[DFT-r2SCAN] rhombohedral O6RhSr2Zn in R-3: Weiss temperature θ_W = -182 K
[r2SCAN + SOC] monoclinic Co3FeP4 in Pm: MAE per unit volume = 0.010 MJ/m³, magnetocrystalline energy = 0.0028 meV per magnetic atom
[r2SCAN+rVV10] orthorhombic AuBa2Se in Cmcm: main component V_zz of the EFG tensor at Au = 13.4 ×10²¹ V/m², Au quadrupolar asymmetry parameter η_Q = 0.07, magnitude of the Au quadrupole coupling constant = 177 MHz, maximum gold nuclear quadrupole resonance (NQR) frequency = 88.7 MHz
[DFT-r2SCAN] tetragonal Au2SbZn2 in I4/mmm: main component V_zz of the EFG tensor at Au = -20.1 ×10²¹ V/m², Au quadrupolar asymmetry parameter η_Q = 0.00, magnitude of the Au quadrupole coupling constant = 266 MHz, maximum gold nuclear quadrupole resonance (NQR) frequency = 133 MHz
[DFT-r2SCAN] Ca5Ag2Au2 in Cmce: Ag quadrupolar asymmetry parameter η_Q = 0.10, main component V_zz of the EFG tensor at Au = -11.9 ×10²¹ V/m², Au quadrupolar asymmetry parameter η_Q = 0.04, magnitude of the Au quadrupole coupling constant = 158 MHz, maximum gold nuclear quadrupole resonance (NQR) frequency = 78.9 MHz
[DFT-r2SCAN] rhombohedral Al2Ca3Mg7 in R-3m: A^U = 1.8
[DFT-r2SCAN] tetragonal B2IrRhSr in I-4m2, 193Ir nuclear gamma resonance (NGR) spectrum: nuclear quadrupole splitting of Ir = 4.98 mm/s, main component V_zz of the EFG tensor at Ir = 32.3 ×10²¹ V/m², Ir quadrupolar asymmetry parameter η_Q = 0.00
[DFT-r2SCAN] tetragonal Ga2IrLi2Nb2Os in P-4m2, 189Os nuclear gamma resonance (NGR) spectrum: e²qQ for Os = 3.49 mm/s, main component V_zz of the EFG tensor at Os = 4.90 ×10²¹ V/m², Os quadrupolar asymmetry parameter η_Q = 0.00
[r2SCAN+rVV10] silver(111) deposited on γ-LiAlO2-type lithium aluminate (100): film–substrate separation = 2.30 Å
[r2SCAN with HSE06 band edges] monoclinic HfMg2O4 in C2/m, Al_Hf defect, Δμ at the growth limit of lowest defect ΔH_f (remark: further charges may be stable): defect formation energy at mid-gap = 1.00 eV
[DFT-r2SCAN] orthorhombic Au2Pd5Sc in Pbam: magnitude of the Au quadrupole coupling constant = 99.8 MHz, maximum gold nuclear quadrupole resonance (NQR) frequency = 50.6 MHz
[r2SCAN+rVV10] Tl2CuAuSe4 in I-4: magnitude of the Au quadrupole coupling constant = 31.5 MHz, maximum gold nuclear quadrupole resonance (NQR) frequency = 15.7 MHz